Computed values

DD-PBE0 on HSE06 geometries predicts that Ru on Ga's site in wurtzite GaN (P63mc) (charge -1, spin 2, about Cs symmetry, nucleus: Ru with 4 N at 2.13 to 2.16 Å, part of the defect and with the most spin) (remark: not checked against measurements; the ground state is unsure) has a ¹⁰¹Ru quadrupole coupling constant CQ of 226 MHz.